First-principles data

r2SCAN run on Ag at the Σ11 (113)[1-10] symmetric tilt grain boundary in bcc Mo, solute on the Mo site 2.3 Å away from the interface plane, boundary area of 0.99 nm² per solute atom (remark: this method missed its lab check) finished: segregation energy from a substitutional site in bulk Mo (negative if bound) = -0.60 eV
G0W0@ωB97X-D3(BJ)//ωB97X-D3(BJ) run on gaseous WH2F2, name: difluorodihydridotungsten (remark: not checked against measurements; a ground state's spin is unsure) finished: binding energy of occupied level 1 (counted from the highest, with levels of like energy grouped) = 8.6 eV, binding energy of occupied level 2 (counted from the highest, with levels of like energy grouped) = 9.3 eV, binding energy of occupied level 3 (counted from the highest, with levels of like energy grouped) = 12.2 eV, binding energy of occupied level 4 (counted from the highest, with levels of like energy grouped) = 12.6 eV, binding energy of occupied level 5 (counted from the highest, with levels of like energy grouped) = 12.7 eV, binding energy of occupied level 6 (counted from the highest, with levels of like energy grouped) = 13.2 eV
r²SCAN+rVV10 run on Si0.5Ge0.5(100) in which the dimer Si carries OH and the dimer Ge carries H, alternating sides along the row, band of the Si-O stretch of OH bonded to Si (2 modes per cell) at the reacting site after the step O-H* + MoO2Cl2 → O-MoO2Cl* + HCl, simulation cell of 1.2 nm² (remark: one random arrangement of the alloy; the product may have lower forms) finished: harmonic wavenumber (intensity-weighted mean) = 833 cm-1, harmonic wavenumber with D in place of H = 852 cm-1
r²SCAN on r²SCAN+rVV10 geometries run on clean (010) surface of β-Ga2O3, surface O atom (bonded to 2 Ga, and to B of the adsorbate; level with the adsorbate-free surface's top heavy atom) beside reacted BCl3 (split into BCl2 (on Ga and O) and Cl (on Ga)), at a coverage of 0.73/nm² (remark: the surface is metastable, as it has a lower form; other products may be lower) finished: Bader charge of O (ground state) = -1.44 e, Bader charge of O (with the core hole, counting its charge) = -0.87 e
HSE06-D3(BJ)//r²SCAN+rVV10 run on SiO2(101) (α-cristobalite, 4.9 single silanols/nm²), reaction O-W(NtBu)2(NMe2)* + H2O2 → O-W(NtBu)2(OOH)* + HNMe2 (co-reactant's ligand exchange; following O-H* + W(NtBu)2(NMe2)2 → O-W(NtBu)2(NMe2)* + HNMe2; the grafted W is bonded to one O of the surface), simulation cell of area 1.63 nm² (remark: r2SCAN+rVV10 missed its lab check on barriers) finished: activation barrier (from the adsorbed state) = 0.66 eV, transition-state energy (relative to the separated reactants) = -0.07 eV, reverse barrier (from the adsorbed products) = 0.77 eV, overall barrier (largest rise from any state to a later one, desorption included) = 0.93 eV
HSE06 run on 4H-SiC(11-20) with an overlayer of SiO2, Si atom (bonded to 2 O at 1.59 to 1.67 Å and 1 C at 1.87 Å; 1.5 Å from the defect's centre; 0.6 Å into the amorphous SiO2 from the interface) at an O vacancy (charge +1; spin moment 1 μB; 0.6 Å into the amorphous SiO2 from the interface) in a stack (remark: one small model of the interface) finished: intrinsic-atomic-orbital (IAO) charge of Si (ground state) = 1.35 e
HSE06 run on gallium arsenide, interstitial potassium, in the most stable geometry along its diffusion pathway (remark: the same calculation in r2SCAN missed its lab check) finished: isotropic principal value of the elastic dipole (positive if it expands the crystal) (charge +1, Fermi level at the valence band top) = 13.5 eV
PBEsol on HSE06 geometries run on monoclinic ZrO2 (space group P21/c), N on O's site next to N on O's site, charge +2, spin 1, on the O site with 3 Zr at a mean 2.09 Å and the O site with 3 Zr at a mean 2.09 Å, about C1 symmetry, nucleus: Zr with 5 O at 2.03 to 2.17 Å and 2 N at 2.23 to 2.38 Å, 2.23 Å from the atom with the most spin (remark: the ground state is unsure; the sign means little, as η is near 1) finished: quadrupole coupling eQVzz/h of ⁹¹Zr = 38.5 MHz
DD-r²SCAN run on hafnium silicate (space group I4_1/amd), boron–silicon complex (B_Si–Si_Hf), lowest formation energy configuration for each q (remark: the pair may not be bound; not checked against measurements) finished: relaxation volume (charge -3, Fermi level at the valence band top) = 5.9 Å³, relaxation volume (charge -3, Fermi level at the conduction band bottom) = -5.7 Å³, slope of the formation energy with tensile biaxial strain in the (001) plane (charge -3, Fermi level at the valence band top) = -135 meV/%, slope of the formation energy with tensile strain under uniaxial stress along [100] (charge -3, Fermi level at the valence band top, minimum over orientations) = -64 meV/%, slope of the formation energy with tensile strain under uniaxial stress along [100] (charge -3, Fermi level at the valence band top, maximum over orientations) = -63 meV/%
HSE06 run on O interstitial near the amorphous HfO2/amorphous In2O3 interface, distance to interface 2 = 3.4 Å, in a-HfO2, local coordination 3 Hf + 1 O at q = 0, 3 Hf at q = -2 (remark: one site in one model; one charge is only metastable; this method missed its lab check) finished: transition level above valence band of amorphous In2O3 (0/-1) = 2.63 eV, transition level below conduction band of amorphous In2O3 (0/-1) = -0.60 eV, transition level above valence band of amorphous HfO2 (0/-1) = 2.66 eV, transition level below conduction band of amorphous HfO2 (0/-1) = 2.90 eV
HISS run on As_Ga near the interface of Al2O3-capped, cation-terminated In0.5Ga0.5As(001), 3.1 Å deep in In0.5Ga0.5As, measured from interface 1 (upper cation-terminated (001) face of In0.5Ga0.5As against Al2O3), 4 As neighbours (remark: one site in one model; the defect moves or rebonds away from this site; the same calculation in HSE06 missed its lab check) finished: effective correlation energy U (charge +1) = 0.16 eV
G0W0@ωB97X-D3(BJ)//ωB97X-D3(BJ) run on gaseous TiCl3(NCO), name: trichloro(isocyanato)titanium (remark: not checked against measurements) finished: binding energy of occupied level 1 (counted from the highest, with levels of like energy grouped) = 11.6 eV, binding energy of occupied level 2 (counted from the highest, with levels of like energy grouped) = 11.9 eV, binding energy of occupied level 3 (counted from the highest, with levels of like energy grouped) = 12.7 eV, binding energy of occupied level 4 (counted from the highest, with levels of like energy grouped) = 12.9 eV, binding energy of occupied level 5 (counted from the highest, with levels of like energy grouped) = 13.2 eV, binding energy of occupied level 6 (counted from the highest, with levels of like energy grouped) = 13.5 eV